1. WHf3N6 (space group #36): DFT (PBEsol) E_form -1.39 eV/atom
2. InPt4La (space group #65): WC (remark: doubtful: it includes the strain energy of another functional's geometry) E_form -0.77 eV/atom
3. H2Mg2O3 (space group P-3m1): rev-vdW-DF2 E_form -2.16 eV/atom
4. Sc5Sb4S (space group #139): DFT (LDA) (remark: doubtful: it includes the strain energy of another functional's geometry) E_form -1.17 eV/atom
5. W2AlNaO8 (space group #164): DFT (PBEsol) E_form -2.35 eV/atom
6. AuCuPt2Mn4 (space group #21): DFT (r2SCAN) E_form -0.48 eV/atom
7. GaCu2Mn (space group #123): rSCAN (remark: not the ground state; doubtful: it includes the strain energy of another functional's geometry) E_form -0.10 eV/atom
8. CaZrSO6 (space group P312): RPA@r2SCAN E_form -2.29 eV/atom
9. InSb4Te7 (space group #164): optB88-vdW (remark: doubtful: it includes the strain energy of another functional's geometry) E_form -0.14 eV/atom
10. CaAgTe2 (space group P4/mmm): hybrid DFT (HSE06) (remark: doubtful: it includes the strain energy of another functional's geometry) E_form -0.82 eV/atom
11. NbAlRu (space group Pmma): DFT (r2SCAN) E_form -0.35 eV/atom
12. Hg2SiTe4 (space group #1): PET-MAD-S 1.6 (machine-learned potential) E_form -0.12 eV/atom